Formula & Symmetry & Case & Functional & Remark & Result \\
\hline
monoclinic HfO2 & P21/c & Ti on Hf's site, charge -2, spin 1, about C1 symmetry, nucleus: Hf with 7 O at 2.04 to 2.28 Å, 3.38 Å from the atom with the most spin & HSE06 & - & local spin population from Voronoi analysis 0.011 electrons; d-projected spin magnetization within the atom's PAW sphere 0.010 electrons \\
dissociation of adsorbed CH3CH2CH3 into CH3CH2CH2* and H* on Si-terminated t-MoSi2(112) (tetragonal) & - & - & harmonic transition-state theory on optB88-vdW//rev-vdW-DF2 & the same calculation in rev-vdW-DF2 missed its lab check on barriers & log₁₀ of the forward rate constant k_f (s⁻¹) at 200 °C -3.0; log₁₀ of the forward rate constant k_f (s⁻¹) at 300 °C -0.4; log₁₀ of the forward rate constant k_f (s⁻¹) at 400 °C 1.4; log10 of the reverse rate constant in s⁻¹ at 300 °C, per site at unit coverages -6.1; log10 of the reactive uptake coefficient per gas-surface collision at T = 300 °C -12.3 \\
amorphous indium zinc oxide with an atomic In:Zn ratio of 1:3 & - & Zn atom (bonded to 3 O; to 4 O without the defect; 1.85 Å from the defect) at an O vacancy (charge 0; the missing O was bonded to 2 In and 2 Zn; nearest metals Zn at 1.6 Å, Zn at 1.8 Å, In at 1.9 Å, In at 2.8 Å and Zn at 2.9 Å) & r²SCAN & such values missed their lab check; a learned potential made the glass & ⁶⁷Zn C_Q -19.7 MHz; EFG asymmetry parameter η 0.30 \\
gaseous MoCl5(NHMe)⁺ & - & doublet, cation of: pentachloro(methylamido)molybdenum & ωB97X-D3(BJ) & the ion is at best metastable & ZPE 1.655 eV \\
tetragonal rutile stannic oxide & - & titanium substituting for tin (Ti_{Sn}), ground-state configuration in each charge state & HSEsol & not checked against measurements & (1+/0) thermodynamic transition level above the valence band edge 0.18 eV; d(E_T − E_V)/dp, +1/0 level -9 meV/GPa; pressure coefficient of E_C − ε(+1/0) 62 meV/GPa \\
clean copper (100) surface & - & ordered monolayer of the carboxylic acid C19H38O2 (R-COOH → RCOO* + ½ H2, R = octadecyl), 5.26 molecules per square nanometre, with 2 in the computational cell & r2SCAN+rVV10 on rev-vdW-DF2 geometries & not checked against measurements & SAM formation energy per molecule vs the unfunctionalized surface and gas-phase precursor (negative if exothermic) -2.72 eV; bare-substrate work function 4.66 eV \\
oxygen vacancy (V_O) in amorphous indium gallium zinc oxide with In:Ga:Zn = 4:1:1 & - & structure 7, 174 atoms per cell, E_F = E_C, μ = ½E(O2) & DD-PBE0 & a learned potential made the glass; not checked against measurements & min. E_f over sites (charge state +2) 2.39 eV \\
parallel-plate capacitor of wurtzite-type AlN(0001) with both Ag(111) plates grounded & - & ferroelectric: 8 cation layers, single domain, electrodes: FCC Ag strained to the ferroelectric, interfaces: abrupt & r2SCAN+rVV10 & not checked against measurements & lower principal misfit strain in the electrode fitted to the film (+ tensile, − compressive) -5.3 %; maximum principal strain of the electrode matched to the film (tensile positive) -5.3 % \\